[HSE06 hybrid DFT] Mg3Cu8Zn (Cm), Pt substituting for Cu (site 3 of 4), 1 in 24: density of states within about 0.4 eV of the Fermi level = 0.280 states/eV per atom
[HSE06 hybrid DFT] Sc6Pd5In (C2/m), neutral Sc vacancy (next to 1 In, 7 Pd and 6 Sc), 24-atom cell: density of states within about 0.4 eV of the Fermi level = 0.549 states/eV per atom
[BLYP] rhombohedral Ni3C, Ta_Ni defect, 16.7% Ta substitution (remark: doubtful: the average over energy may be far from the value at the Fermi level itself, and can even change the other way): density of states within about 0.4 eV of the Fermi level = 0.572 states/eV per atom
[OFR2] 4Ha-TaSe2, O_Se defect (site 3 of 4), 12.5% O substitution: density of states within about 0.4 eV of the Fermi level = 0.648 states/eV per atom
[r2SCAN+SOC] WMoSn (I4/mmm, #139), V_Sn^0 defect, 30-site supercell: density of states within about 0.4 eV of the Fermi level = 0.475 states/eV per atom
[HSE06 hybrid DFT] Mo3ReS4Se4 (Imm2): density of states within about 0.4 eV of the Fermi level = 0.181 states/eV per atom
[r2SCAN+SOC] TaSe3 (P2_1/m, #11): density of states within about 0.4 eV of the Fermi level = 0.170 states/eV per atom
[HSE06 hybrid DFT] Sc3Ir3Ge2Si (P31m, #157): density of states within about 0.4 eV of the Fermi level = 0.228 states/eV per atom
[rev-vdW-DF2] Ba2Pd4Sn3Bi (P-4m2, #115), Cd_Sn defect (4-fold site), 1-in-9 replacement: density of states within about 0.4 eV of the Fermi level = 0.525 states/eV per atom
[HSE12s] CaPt2GaSi (Cmme), Fe substituting for Pt (5-fold site), 1 in 12: density of states within about 0.4 eV of the Fermi level = 0.420 states/eV per atom, spin polarisation near the Fermi level = -0.11 %, net spin moment of the cell = 3.525 μB, largest spin moment on one atom = 3.324 μB
[r2SCAN meta-GGA] Ti5Ta3C4 (Cm), Si substituting for C (next to 2 Ta and 4 Ti), 1 in 8: density of states within about 0.4 eV of the Fermi level = 0.610 states/eV per atom
[GGA-PBEsol] WTi2C2Si (P6_3/mmc, #194), Sn_Si defect, 1-in-8 replacement: density of states within about 0.4 eV of the Fermi level = 0.472 states/eV per atom
[GGA-PBEsol] MoFeIr6 (P4/mmm, #123), W_Mo defect, 1-in-4 replacement (remark: not the ground state): density of states within about 0.4 eV of the Fermi level = 0.859 states/eV per atom, spin polarisation near the Fermi level = 0.82 %, net spin moment of the cell = 13.47 μB, largest spin moment on one atom = 2.812 μB
[MS-PBEl] SrMgHfZrSb4 (P-1, #2) (remark: doubtful): density of states within about 0.4 eV of the Fermi level = 0.294 states/eV per atom
[r2SCAN meta-GGA] Ti3MoSi4 (Cmc2_1, #36), Ge_Si defect (site 3 of 3), 12.5% Ge substitution: density of states within about 0.4 eV of the Fermi level = 0.554 states/eV per atom
[GGA-PBEsol] L12-ordered CoPt3, Pd_Co defect, 1-in-8 replacement: density of states within about 0.4 eV of the Fermi level = 1.292 states/eV per atom, spin polarisation near the Fermi level = -37.33 %, largest spin moment on one atom = 1.999 μB
[GGA-PBEsol] B1 InAs, Al_In defect, 1-in-16 replacement (remark: doubtful): density of states within about 0.4 eV of the Fermi level = 0.540 states/eV per atom
[r2SCAN+SOC] WP2 (Cmc21), C substituting for P (5-fold site), 6.25% C: density of states within about 0.4 eV of the Fermi level = 0.196 states/eV per atom
[rev-vdW-DF2] CuAl2-type Ta2Ni, Ge_Ni defect, 25% Ge substitution: density of states within about 0.4 eV of the Fermi level = 0.818 states/eV per atom
[r2SCAN meta-GGA] V2Cr2Al5 (Immm) (remark: doubtful): density of states within about 0.4 eV of the Fermi level = 0.494 states/eV per atom, spin polarisation near the Fermi level = -15.75 %, highest zone-centre vibration of the computed cell = 343.3 cm⁻¹, largest spin moment on one atom = 3.214 μB
[r2SCAN+rVV10] Co3AuSb12 (R-3, #148), Co_Sb^0 defect (next to 1 Au, 1 Co and 2 Sb), 32-site supercell: density of states within about 0.4 eV of the Fermi level = 0.305 states/eV per atom, spin polarisation near the Fermi level = 8.69 %, net spin moment of the cell = 3.149 μB, largest spin moment on one atom = 2.120 μB
[GGA-PBEsol] Mn3Pt12Ga (P4/mmm, #123): density of states within about 0.4 eV of the Fermi level = 0.760 states/eV per atom, spin polarisation near the Fermi level = 30.50 %, shear modulus (Hill average) = 95.17 GPa, Young's modulus (Hill average) = 253.3 GPa, elastic constant C11 = 340.8 GPa, elastic constant C12 = 203.0 GPa
[GGA-PBEsol] MnCo2Sn (Fm-3m), Fe substituting for Co, 1 in 16: density of states within about 0.4 eV of the Fermi level = 0.523 states/eV per atom, net spin moment of the cell = 39.27 μB, largest spin moment on one atom = 3.140 μB
[r2SCAN+SOC] Ti2MnIr2NiAl2 (P-4m2, #115), Pt_Ir defect (site 1 of 2), 1-in-8 replacement: density of states within about 0.4 eV of the Fermi level = 0.378 states/eV per atom
[r2SCAN meta-GGA] LaY5As6 (C2/m), neutral As interstitial, 36-atom cell: density of states within about 0.4 eV of the Fermi level = 0.135 states/eV per atom
[optB88-vdW] D022 TaAl3, Sn_Ta defect, 1-in-9 replacement: density of states within about 0.4 eV of the Fermi level = 0.299 states/eV per atom
[GGA-PBEsol] Ca2PdIn (P4/mmm, #123), Pb_In defect, 1-in-8 replacement: density of states within about 0.4 eV of the Fermi level = 0.520 states/eV per atom
[HSEsol] InBi (Cmce): density of states within about 0.4 eV of the Fermi level = 0.502 states/eV per atom
[GGA-PBEsol] cubic Laves phase NpIr2, Sr_Np defect, 1-in-8 replacement: density of states within about 0.4 eV of the Fermi level = 1.970 states/eV per atom, spin polarisation near the Fermi level = 62.62 %, net spin moment of the cell = 23.56 μB, largest spin moment on one atom = 3.293 μB
[HSE06 hybrid DFT] moncheite (PtTe2), Zn_Pt defect, 1-in-9 replacement: density of states within about 0.4 eV of the Fermi level = 0.292 states/eV per atom
[MS0] Ca4Cu3Zn (Pmm2, #25): density of states within about 0.4 eV of the Fermi level = 0.571 states/eV per atom
[HSE06 hybrid DFT] CaAu2Al (R-3m, #166), Sr_Ca defect, 1-in-8 replacement: density of states within about 0.4 eV of the Fermi level = 0.373 states/eV per atom